Calculated properties

r2SCAN+DMFT at 600 K with a fixed double counting, paramagnetic gives KV5Te8 (C2/m) a paramagnet's gap by DMFT of 0.0 eV, an instantaneous local moment by DMFT of 2.648 μB and a lasting local moment by DMFT of 2.24 μB.